First-principles data

Within r²SCAN+rVV10 with HSE06 band edges, Ba on the Y site in BaYAgSe3 in #63 (at the allowed chemical potentials that minimize its formation energy) is found to have a formation energy with Fermi level at valence band top (charge 0) of 1.28 eV and a formation energy with Fermi level at valence band top (charge -1) of 1.31 eV.

Te on S's site in Ga2TeS2 in Cc (site 4a at 0.03 0.41 0.11, in the growth that favours it most) was studied in r²SCAN+rVV10 with HSE06 band edges, where its formation energy with Fermi level at valence band top (charge +1) equals 0.07 eV, its formation energy with Fermi level at valence band top (charge 0) equals 0.09 eV, its formation energy with Fermi level at valence band top (charge -1) equals 2.88 eV and its formation energy with Fermi level at valence band top (charge -2) equals 5.07 eV.

Ag-site Cd in copper silver sulfide in #63 (at the allowed chemical potentials that minimize its formation energy) was studied in r²SCAN with HSE06 band edges, where its formation energy with Fermi level at valence band top (charge +1) equals 1.06 eV, its formation energy with Fermi level at valence band top (charge 0) equals 1.80 eV and its formation energy with Fermi level at valence band top (charge -1) equals 2.60 eV.

Within r²SCAN with HSE06 band edges, an O monovacancy in Sr3Ga4O9 in #2 (2i site, fractional coordinates 0.3, 0.64, 0.91, growth regime where this defect forms most readily) (remark: further charges may be stable) is found to have a formation energy with Fermi level at valence band top (charge +2) of -4.44 eV, a formation energy with Fermi level at valence band top (charge +1) of -1.41 eV and a formation energy with Fermi level at valence band top (charge 0) of 0.51 eV.